First-principles data

HSE06 predicts that Ag₃CrF₇ (#8) (on the lattice of Ag3TiF7) has a maximum atom-resolved spin moment of 1.796 μB.
PBEsol predicts that InTa₈ (#139) has a lowest q = 0 optical phonon frequency ν_opt (minus sign if imaginary) of 68.68 1/cm.